DFT results

We ran MACE-MPA-0 (machine-learned potential) on NbTaV2O8 [Pm] (+1% biaxial strain in the (001) plane) and found that its E_strain is 1.694 meV per atom and its direction-averaged in-plane stress σip (positive for tension) is 2.327 GPa.
We ran GGA-PBEsol on CoAgCu3 [I4mm] ((001) biaxial strain, ε = +1.6%) and found that its atomic volume is 12.4 Å³/atom.
When Hf2ZrV2O10 [R3m] is calculated with PET-OMat-S (machine-learned potential), the elastic modulus C44 is 178.0 GPa, the νH is 0.293, the longitudinal wave velocity of the polycrystalline aggregate is 7.273 km/s, the vt (polycrystal) is 3.935 km/s and the Debye temperature from elastic wave velocities is 600.5 K.
When LaFe3Sn2 [P6/mmm] ((0001) biaxial strain, ε = +1.6%) is calculated with r²SCAN, the density of states within about 0.2 eV of the Fermi energy is 0.688 states/eV per atom, the near-EF spin polarization is -5.92 % and the maximum site-projected spin moment is 2.813 μB.